crystal, space group, case, functional, average DOS within approximately ±0.2 eV of the Fermi level [states/eV per atom], largest local spin magnetic moment μ_spin [μB]
(001)-oriented Al₁₂V surface, Im3̄, film thickness 3.8 Å, PBEsol, 0.641, 1.757